Simulation summary

When Pbam PbZrO3(001) on I-42m Cu2HgSiTe4(001) is calculated with r2SCAN+rVV10, the work per unit area to separate the interface into two free surfaces is 0.76 J m-2, the minimum atom–atom distance between film and substrate is 1.91 Å and the interface dipole barrier is -0.28 eV.
When Pnma Sb2S3(100) on I-42d MgGeP2(001) is calculated with r2SCAN+rVV10, the work per unit area to separate the interface into two free surfaces is 0.59 J m-2, the minimum atom–atom distance between film and substrate is 2.10 Å and the interface dipole barrier is -0.15 eV.
We ran r2SCAN+rVV10 on MgBr2 (2L) and found that its energy per unit area required to separate the layers is 0.176 J m-2, its tangential interface stiffness (K_t) is 9.1 GPa/nm and its spacing between the closest atomic planes of the two layers is 3.282 Å.
We ran r2SCAN+rVV10 on I-42d AgInS2(101) on I-42d AgGaSe2(101) and found that its reversible work per unit area to separate the interface into two free surfaces is 1.08 J m-2, its d_min across the interface is 2.53 Å and its interface dipole potential step is 0.27 eV.
We ran r2SCAN+rVV10 on Pm-3m TiIr3(110) on F-43m ThNiSn(110) (remark: this method failed a lab check: work of separation) and found that its work per unit area to separate the interface into two free surfaces is 4.01 J m-2.
We ran r2SCAN+rVV10 on I4/mcm Ta2B(101) on P-3m1 BaMg2Sb2(10-11) (remark: this method failed a lab check: work of separation) and found that its work per unit area to separate the interface into two free surfaces is 1.99 J m-2.
When Pm-3m YPt3(100) on P4/nmm NdOCl(001) is calculated with r2SCAN+rVV10 (remark: this method failed a lab check: work of separation), the work per unit area to separate the interface into two free surfaces is 0.87 J m-2.
We ran r2SCAN+rVV10 on P6_3/mmc Co(0001) on R-3m CdCl2(0001) (remark: this method failed a lab check: work of separation) and found that its work per unit area to separate the interface into two free surfaces is 0.32 J m-2.
When I4/mcm TiSb2(101) on Pm-3m HfRu(110) is calculated with r2SCAN+rVV10, the work per unit area to separate the interface into two free surfaces is 3.05 J m-2, the minimum atom–atom distance between film and substrate is 2.52 Å and the work function difference (TiSb2 minus HfRu) is -0.04 eV.
We ran r2SCAN+rVV10 on P6_3mc CdS(10-10) on F-43m YNiBi(100) and found that its work per unit area to separate the interface into two free surfaces is 1.18 J m-2, its minimum atom–atom distance between film and substrate is 2.22 Å and its interface dipole barrier is 0.52 eV.
We ran r2SCAN+rVV10 on Pnma SrSnO3(010) on I-43m Li3NbO4(100) and found that its work per unit area to separate the interface into two free surfaces is 2.02 J m-2, its minimum atom–atom distance between film and substrate is 1.97 Å and its interface dipole barrier is 0.31 eV.
We ran r2SCAN+rVV10 on Fm-3m VN(100) on P42/mnm FeGa3(001) (remark: this method failed a lab check: work of separation) and found that its work per unit area to separate the interface into two free surfaces is 1.00 J m-2.
When P6_3/mmc Mg(0001) on F-43m GaN(111)A is calculated with r2SCAN+rVV10 (remark: this method failed a lab check: work of separation), the work per unit area to separate the interface into two free surfaces is 2.89 J m-2.
When R-3m KLuS2(10-14) on I4mm Pb2ZrTiO6(110) [perovskite (100)] is calculated with r2SCAN+rVV10, the work per unit area to separate the interface into two free surfaces is 1.55 J m-2, the minimum atom–atom distance between film and substrate is 2.31 Å and the interface dipole barrier is 0.38 eV.
When Pnnm RuAs2(101) on P4/nmm PrSF(001) is calculated with r2SCAN+rVV10, the work per unit area to separate the interface into two free surfaces is 0.96 J m-2, the minimum atom–atom distance between film and substrate is 2.39 Å and the interface dipole barrier is 0.05 eV.
When P6_3/mmc V2AlC(0001) on P6_3/mmc TlInS2(0001) is calculated with r2SCAN+rVV10 (remark: this method failed a lab check: work of separation), the work per unit area to separate the interface into two free surfaces is 0.90 J m-2.
We ran r2SCAN+rVV10 on a RuAl(110) coating on LaScO3(100) (remark: this method failed a lab check: a work of adhesion's change between two substrates) and found that its reversible work per unit area to separate the interface into two free surfaces is 1.44 J m-2, its W_adh (upper limit 2 × metal surface energy) is 1.44 J m-2 and its Young contact angle θ_Y is 118 °.
We ran r2SCAN+rVV10 on Sb(0001) on Y2Si2O7(111) (thortveitite structure) (remark: this method failed a lab check: a work of adhesion's change between two substrates) and found that its reversible work per unit area to separate the interface into two free surfaces is 0.37 J m-2, its W_adh (upper limit 2 × metal surface energy) is 0.37 J m-2 and its Young contact angle θ_Y is 77 °.
We ran r2SCAN+rVV10 on Pnma SrGd2O4(001) on P2_13 RuSi(100) and found that its work per unit area to separate the interface into two free surfaces is 1.53 J m-2, its minimum atom–atom distance between film and substrate is 1.68 Å and its interface dipole barrier is -1.12 eV.
When Pmc2_1 AlGaN2(100) [wurtzite (11-20)] on P6_3/mmc WS2(0001) is calculated with r2SCAN+rVV10, the work per unit area to separate the interface into two free surfaces is 0.36 J m-2, the minimum atom–atom distance between film and substrate is 2.98 Å and the interface dipole barrier is 0.25 eV.
When an Os(0001) coating on polar orthorhombic hafnia-structured HfO2(100) is calculated with r2SCAN+rVV10 (remark: this method failed a lab check: a work of adhesion's change between two substrates), the reversible work per unit area to separate the interface into two free surfaces is 1.71 J m-2, the W_adh (upper limit 2 × metal surface energy) is 1.71 J m-2 and the Young contact angle θ_Y is 122 °.
We ran r2SCAN+rVV10 on Fm-3m TiN(100) on I4/mmm MoSi2(001) and found that its work per unit area to separate the interface into two free surfaces is 1.52 J m-2, its minimum atom–atom distance between film and substrate is 1.85 Å and its work function difference (TiN minus MoSi2) is -1.78 eV.
We ran r2SCAN+rVV10 on P-6m2 MoP(10-10) on P6_3/mmc NiSb(10-10) and found that its work per unit area to separate the interface into two free surfaces is 0.99 J m-2, its minimum atom–atom distance between film and substrate is 2.32 Å and its work function difference (MoP minus NiSb) is 0.65 eV.
When AgMg(110) on C-ended W2C(110) (ζ-Fe2N structure) is calculated with r2SCAN+rVV10, the reversible work per unit area to separate the interface into two free surfaces is 2.10 J m-2, the W_adh (upper limit 2 × metal surface energy) is 2.10 J m-2, the Young contact angle θ_Y is 21 ° and the metal–substrate distance is 2.01 Å.
When Imm2 SrSi6N8(010) on Fddd RuAl2(001) is calculated with r2SCAN+rVV10, the work per unit area to separate the interface into two free surfaces is 2.25 J m-2, the minimum atom–atom distance between film and substrate is 1.90 Å and the interface dipole barrier is 0.82 eV.
We ran r2SCAN+rVV10 on Im-3m Ta(100) on P4/mmm TiAlN2(001) [rock salt (100)] and found that its work per unit area to separate the interface into two free surfaces is 3.23 J m-2, its minimum atom–atom distance between film and substrate is 2.34 Å and its work function difference (Ta minus TiAlN2) is 2.36 eV.
When R-3m Pt3Te4(0001) on P2_1/m HfS3(001) is calculated with r2SCAN+rVV10 (remark: this method failed a lab check: work of separation), the work per unit area to separate the interface into two free surfaces is 0.34 J m-2.
When CoAl(110) on TiN(110) (rock salt structure) is calculated with r2SCAN+rVV10, the reversible work per unit area to separate the interface into two free surfaces is 2.97 J m-2, the W_adh (upper limit 2 × metal surface energy) is 2.97 J m-2, the Young contact angle θ_Y is 84 ° and the metal–substrate distance is 1.94 Å.
We ran r2SCAN+rVV10 on Fm-3m ZrO2(110) on P-4m2 AlGaAs2(100) [zincblende (110)] and found that its work per unit area to separate the interface into two free surfaces is 1.17 J m-2, its minimum atom–atom distance between film and substrate is 1.72 Å and its interface dipole barrier is -1.66 eV.
When Mg(0001) on TiN(001) (rock salt structure) is calculated with r2SCAN+rVV10, the reversible work per unit area to separate the interface into two free surfaces is 1.08 J m-2, the W_adh (upper limit 2 × metal surface energy) is 1.08 J m-2, the Young contact angle θ_Y is 51 ° and the metal–substrate distance is 2.41 Å.
We ran r2SCAN+rVV10 on a Ni(001) coating on S-terminated Ti2SC(0001) and found that its reversible work per unit area to separate the interface into two free surfaces is 2.72 J m-2, its W_adh (upper limit 2 × metal surface energy) is 2.72 J m-2, its Young contact angle θ_Y is 94 ° and its metal–substrate distance is 1.65 Å.
We ran r2SCAN+rVV10 on P-4m2 AlInAs2(100) [zincblende (110)] on R3m InSe(0001) and found that its work per unit area to separate the interface into two free surfaces is 0.21 J m-2, its minimum atom–atom distance between film and substrate is 3.42 Å and its interface dipole barrier is 0.00 eV.